Simulation summary

DFT-r2SCAN run on silicon dangling bond with two N neighbors and one O neighbor, near the interface between Si(001) and Si4O5N2, 1.9 Å into the amorphous Si4O5N2 from interface 1, total charge 0, reaction: Si-H + H′2 → Si-H′ + HH′ (remark: one path at one site in one model; not checked against measurements) finished: forward activation energy = 2.73 eV, reverse barrier = 2.74 eV, reaction energy, ΔE = -0.01 eV
DFT-r2SCAN run on Si dangling bond (three C back bonds) near the interface of SiO2 with the polar faces of 4H-SiC, 0.8 Å into the 4H-SiC from interface 1, the Si face, (0001), of 4H-SiC against SiO2, total charge 0, reaction: Si• + HF → Si-F + H (remark: one path at one site in one model; the released atom ends up bonded, not free; more than one step, with one saddle converged; not checked against measurements) finished: forward activation energy = 1.16 eV, reverse barrier = 2.94 eV